B2GP-PLYP-D3(BJ)//ωB97X-D3(BJ) predicts that gaseous Ti(NMe2)⁻ (triplet, anion of: (dimethylamido)titanium) (remark: the singlet is spin-contaminated, so the true gap is probably about twice this) has a relative electronic energy of the singlet (triplet = 0) of 0.47 eV.